Calculated properties

| Formula | Space group | Case | Theory | Remark | ¹⁷O isotropic hyperfine coupling constant [MHz] | A<sub>dip</sub>(¹⁷O) (A∥ = A<sub>iso</sub> + 2A_dip) [MHz] |
|---|---|---|---|---|---|---|
| monoclinic HfO2 | P21/c | F on O's site next to Ti on Hf's site, charge 0, spin 1/2, on the O site with 3 Hf at a mean 2.08 Å, about C1 symmetry, nucleus: O with 1 Ti at 2.12 Å and 3 Hf at 2.12 to 2.22 Å, 2.12 Å from the atom with the most spin | r²SCAN on HSE06 geometries | in a test radical the isotropic part was over 25% off the all-electron value | 0.73 | -1.50 |